DFT results

Task: estimate the DFT (r2SCAN) result for KLuS2 (P63/mmc).
Answer: mass density 4.67 g/cc and E_coh 4.91 eV per atom

Task: estimate the DFT (r2SCAN) result for Na2AgAs (Cmcm).
Answer: formation energy from the elements -0.47 eV per atom

Q: What does DFT (r2SCAN) give for MAB phase Mn2AlB2?
A: The relative gain in the moments on expanding the lattice by 1% in volume is 2.31 %.

Task: estimate the DFT (r2SCAN) result for Ni7Ti2O11 (C2/m) (remark: the magnetic order is undecided).
Answer: net spin moment 0.10 μB per atom

Task: estimate the DFT (r2SCAN) result for DyPo2 (Cmcm).
Answer: cell volume per atom 33.6 A^3/atom

Task: estimate the DFT (r2SCAN) result for AgCdAs (Pnma).
Answer: mass density 7.88 g/cc, energy relative to competing phases 88 meV per atom, E_coh 2.29 eV per atom and DOS(EF) 0.04 per eV per atom

Task: estimate the DFT (r2SCAN) result for LiAgGaF6 (C2/c).
Answer: formation energy from the elements -2.43 eV per atom

Q: What does DFT-PBEsol give for Sm2O3 (C2/m) (remark: 4f levels left out)?
A: The calculated direct band gap is 3.87 eV.
As measured, Sm2O3 (B-form, C2/m) has an optical gap of 5.04 eV (film, 298 K, UV absorption edge).